{"compound": "interstitial B at the Σ7 (321)[-111] symmetric tilt grain boundary in CsCl-type RuAl", "system": "solute concentration per unit boundary area: 1.0 nm⁻²", "method": "LAK + Landauer transport", "remark": "the same calculation in r2SCAN missed its lab check on pure metals' clean boundaries; may not be converged", "specific resistance added to the clean boundary's [fΩ m²]": 0.020, "specific resistance [fΩ m²]": 1.20, "mean electron reflection probability [%]": 62.1, "Landauer conductance per area [×10¹⁵ S/m²]": 0.5174}
{"compound": "N at the Σ5 [001] symmetric tilt grain boundary with (310) boundary plane in fcc Cu", "system": "at interstitial sites, 1.24 atoms nm⁻² of solute", "method": "PBEsol + Landauer transport", "remark": "the same calculation in r2SCAN missed its lab check on pure metals' clean boundaries; may not be converged", "specific resistance added to the clean boundary's [fΩ m²]": 0.192, "specific resistance [fΩ m²]": 0.343, "mean electron reflection probability [%]": 28.2, "Landauer conductance per area [×10¹⁵ S/m²]": 0.8236}
{"compound": "Cu at the Σ9 (114)[1-10] symmetric tilt grain boundary in bcc Mo", "system": "substituting for Mo, 1.19 solute atoms per nm²", "method": "r2SCAN + Landauer transport", "remark": "this method missed its lab check on pure metals' clean boundaries; may not be converged", "specific resistance added to the clean boundary's [fΩ m²]": -0.028, "specific resistance [fΩ m²]": 0.862, "mean electron reflection probability [%]": 51.5, "Landauer conductance per area [×10¹⁵ S/m²]": 0.5968}
{"compound": "C solute at an interstitial site of the Σ27 (1 4̄ 1)/(1̄1 4̄ 5) asymmetric boundary in fcc Rh, 35.4°", "system": "stability rank 1 (of 129 sites, from the most stable down) by ML interatomic potential, 1.09 solute atoms per nm² of area", "method": "r2SCAN + Landauer transport", "remark": "this method missed its lab check on pure metals' clean boundaries", "specific resistance added to the clean boundary's [fΩ m²]": 0.025, "specific resistance [fΩ m²]": 0.470, "mean electron reflection probability (incident from the (1 -4 1) grain) [%]": 52.7, "mean electron reflection probability (incident from the (-11 -4 5) grain) [%]": 52.3, "Landauer conductance per area [×10¹⁵ S/m²]": 1.118}
{"compound": "S at the asymmetric 31° grain boundary (-5 -3 4)/(-3 2 1) in θ-CuAl2", "system": "lowest-energy decoration found, 3.63 solute atoms per nm²", "method": "PBEsol + Landauer transport", "remark": "the same calculation in r2SCAN missed its lab check on pure metals' clean boundaries; the solute changed the boundary's structure; a lower structure may exist", "specific resistance added to the clean boundary's [fΩ m²]": 0.483, "specific resistance [fΩ m²]": 1.41, "mean electron reflection probability (incident from the (-5 -3 4) grain) [%]": 58.7, "mean electron reflection probability (incident from the (-3 2 1) grain) [%]": 57.4, "Landauer conductance per area [×10¹⁵ S/m²]": 0.4105}
{"compound": "interstitially dissolved F at the Σ3 (111)[11̄0] symmetric tilt grain boundary in CsCl-type NiAl", "system": "solute concentration per unit boundary area: 7.04 nm⁻²", "method": "r2SCAN + Landauer transport", "remark": "this method missed its lab check on pure metals' clean boundaries; the solute changed the boundary's structure; may not be converged", "specific resistance added to the clean boundary's [fΩ m²]": 1.01, "specific resistance [fΩ m²]": 1.71, "mean electron reflection probability [%]": 64.8, "Landauer conductance per area [×10¹⁵ S/m²]": 0.3798}
{"compound": "H at the symmetric tilt GB in hcp Ru with boundary plane (112̄4) and tilt axis [11̄00]", "system": "at interstitial sites, 3.1 atoms nm⁻² of solute", "method": "LAK + Landauer transport", "remark": "the same calculation in r2SCAN missed its lab check on pure metals' clean boundaries; may not be converged", "specific resistance added to the clean boundary's [fΩ m²]": -0.033, "specific resistance [fΩ m²]": 0.716, "mean electron reflection probability [%]": 55.9, "Landauer conductance per area [×10¹⁵ S/m²]": 0.7801}
{"compound": "B at the Σ3 (111)[1-10] symmetric tilt grain boundary (coherent twin) in fcc Ir", "system": "interstitial, 3.12 solute atoms per nm²", "method": "LAK + Landauer transport", "remark": "the same calculation in r2SCAN missed its lab check on pure metals' clean boundaries; the solute hardly binds there; the solute's site lies off the boundary plane; may not be converged", "specific resistance added to the clean boundary's [fΩ m²]": 0.0787, "specific resistance [fΩ m²]": 0.178, "mean electron reflection probability [%]": 24.9, "Landauer conductance per area [×10¹⁵ S/m²]": 1.396}
{"compound": "interstitial C at the asymmetric 35.4° grain boundary (1 -4 1)/(-11 -4 5) (Σ27) in bcc W", "system": "site ranked 41 of 77 from the most stable by a learned potential, 0.78 solute atoms per nm²", "method": "LAK + Landauer transport", "remark": "the same calculation in r2SCAN missed its lab check on pure metals' clean boundaries", "specific resistance added to the clean boundary's [fΩ m²]": 0.134, "specific resistance [fΩ m²]": 1.79, "mean electron reflection probability (incident from the (1 -4 1) grain) [%]": 58.1, "mean electron reflection probability (incident from the (-11 -4 5) grain) [%]": 56.5, "Landauer conductance per area [×10¹⁵ S/m²]": 0.3200}